First-principles data

Compound, Case, Method, Remark, Equilibrium charge state for EF = E_VBM of a-In3GaZn2O8 [e], Stable charge q with the Fermi energy at the amorphous In3GaZn2O8 conduction-band edge [e]
N on O's site near the interface of amorphous Al2O3 on amorphous In3GaZn2O8, 2.4 Å into the amorphous In3GaZn2O8 from interface 1, HISS, one site in one model; shallow levels aren't counted; includes a wider rearrangement of the stack; a more oxidized form may be more stable; its depth differs with its charge, 5, -1
Zn on Hf's site near the interface of amorphous HfO2 on amorphous In3GaZn2O8, "0.9 Å into the amorphous HfO2 from interface 2, at a site bonded to 8 O", r2SCAN, one site in one model; shallow levels aren't counted; includes a wider rearrangement of the stack, 1, -2